Al(N(CH3)2)3/NiAl(110) (Al/Ni-terminated) / detailed balance with unit sticking on optB88-vdW//rev-vdW-DF2 (remark: the same calculation in rev-vdW-DF2 missed its lab check on binding energies) / log10 of the rate constant for desorption in s⁻¹ at 200 °C: -8.6 / log10 of the rate constant for desorption in s⁻¹ at 300 °C: -3.7 / log10 of the rate constant for desorption in s⁻¹ at 400 °C: -0.4
TiCl3* on Al-terminated Al3Ti(110) / detailed balance with unit sticking on optB88-vdW//rev-vdW-DF2 (remark: the same calculation in rev-vdW-DF2 missed its lab check on binding energies) / log10 of the rate constant for desorption in s⁻¹ at 200 °C: -9.4 / log10 of the rate constant for desorption in s⁻¹ at 300 °C: -4.7 / log10 of the rate constant for desorption in s⁻¹ at 400 °C: -1.5
Al(N(CH3)2)2(EtCp) adsorbed on Al-terminated RuAl(100) / detailed balance with unit sticking on optB88-vdW//rev-vdW-DF2 (remark: the same calculation in rev-vdW-DF2 missed its lab check on binding energies) / log10 of the rate constant for desorption in s⁻¹ at 200 °C: -13.6 / log10 of the rate constant for desorption in s⁻¹ at 300 °C: -7.4 / log10 of the rate constant for desorption in s⁻¹ at 400 °C: -3.0
MoOBr on Mo(110) / detailed balance with unit sticking on rev-vdW-DF2 (remark: this method missed its lab check on binding energies) / log10 of the rate constant for desorption in s⁻¹ at 200 °C: -45.5 / log10 of the rate constant for desorption in s⁻¹ at 300 °C: -34.3 / log10 of the rate constant for desorption in s⁻¹ at 400 °C: -26.5